Calculated properties

BInP₂ (space group P-4m2) / DFT (LDA) (remark: doubtful: it includes the strain energy of another functional's geometry) / energy of mixing from InP and BP in the F-43m structure: 357.7 meV/atom